Calculations on the initial uptake of bis(ethylcyclopentadienyl)ruthenium after the inhibitor benzenethiol (100 Pa; a layer with a one-molecule gap in each cell wherever it stays) on pristine Ru(0001) against a methylated amorphous SiO2 model of SiOCH bearing 2.8 Si-CH3 and 1.4 OH groups per nm² (precursor at 10 Pa) with transition-state theory on rev-vdW-DF2//r2SCAN+rVV10 (no better than guessing on published processes) (remark: this method missed its lab check on sticking probabilities; first steps on ideal surfaces, not a film's selectivity; one patch of a glass that a learned potential made; the limits are for a further step that takes 1 s or no time; the slab may have a lower form; this approach missed its lab check on selectivity; uptake on Ru(0001) may be too high; uptake on SiOCH may be too high) yield a lower estimate of log10 of the relative uptake rate, Ru(0001) vs. SiOCH, at T = 150 °C of 19.1, a lower estimate of log10 of the relative uptake rate, Ru(0001) vs. SiOCH, at T = 250 °C of 16.4, an orders of magnitude by which uptake on Ru(0001) is faster than on SiOCH at 150 °C, upper limit of 22.0 and an orders of magnitude by which uptake on Ru(0001) is faster than on SiOCH at 250 °C, upper limit of 17.8.